First-principles data

r²SCAN+rVV10 gives P6₃/mmc Ti₂GaC(0001)/F-43m BN(100), coincidence cell 2 a shortest distance across of 1.94 Å and an interface dipole of -2.03 eV.